SevenNet-l3i5 (machine-learned potential) run on HfZrCrN3 (P3m1) (remark: not the ground state) finished: softest optical mode frequency at q = 0 (negative if unstable) = 95.70 cm^-1
GFN1-xTB (tight binding) run on Al8P3As5 (P2) finished: softest optical mode frequency at q = 0 (negative if unstable) = 69.18 cm^-1
PET-OMat-S (machine-learned potential) run on La2ScTi (Pmm2) finished: softest optical mode frequency at q = 0 (negative if unstable) = 18.75 cm^-1
DFT-PBEsol run on PtTe2, 2D form finished: softest optical mode frequency at q = 0 (negative if unstable) = 131.6 cm^-1
PET-OMat-S (machine-learned potential) run on SnO2 (P6_222) finished: softest optical mode frequency at q = 0 (negative if unstable) = -134.5 cm^-1
PET-OMAD-S+D3(BJ) (machine-learned potential) run on Ga4TeSeS2 (P3m1), -3.6% biaxial strain in the (0001) plane finished: softest optical mode frequency at q = 0 (negative if unstable) = 26.23 cm^-1
PET-OMat-S (machine-learned potential) run on Hg5S4Se (I-4m2) finished: softest optical mode frequency at q = 0 (negative if unstable) = 22.53 cm^-1
PBE+D3 run on Sn2GeSi (P-4m2) finished: softest optical mode frequency at q = 0 (negative if unstable) = 56.06 cm^-1
PET-OMat-S (machine-learned potential) run on Ni4GeSi3 (Pm) finished: softest optical mode frequency at q = 0 (negative if unstable) = 137.6 cm^-1
DFT-PBE run on ZnAg2Ge (Fm-3m) finished: softest optical mode frequency at q = 0 (negative if unstable) = 79.11 cm^-1
PET-OMat-S (machine-learned potential) run on MoPt (P-6m2), -2% biaxial strain in the (0001) plane finished: softest optical mode frequency at q = 0 (negative if unstable) = 142.8 cm^-1
Stillinger-Weber (force field) run on Hg5SSe2Te2 (Imm2) finished: softest optical mode frequency at q = 0 (negative if unstable) = 32.23 cm^-1